amorphous InGaZnO₄ with a low mass density of 5.24 g cm⁻³, O atom (bonded to 1 In, 1 Ga and 1 Zn; 2.76 Å from the defect) at an O vacancy holding two H (charge 0; as two H on metals; the missing O was bonded to 2 Ga and 1 Zn; nearest metals Ga at 1.7 Å, Ga at 1.9 Å, Zn at 3.4 Å, In at 3.9 Å and Ga at 4.1 Å) by LAK on r²SCAN geometries (remark: such values missed their lab check; a learned potential made the glass) => nuclear quadrupole coupling constant C_Q of ¹⁷O 5.13 MHz